DFT results

PBEsol on r²SCAN+rVV10 geometries run on slab model of the monoclinic ZrO2 (111) surface (P21/c, free-standing, 6 cation layers), bare, doped with 1 Ti for Zr per 49 Å² cell, dopants in the outermost cation layer (remark: the same calculation in r2SCAN+rVV10 missed its lab check) finished: segregation energy ΔE_seg with respect to the slab's middle layers (negative values favour segregation) = -0.333 eV per Ti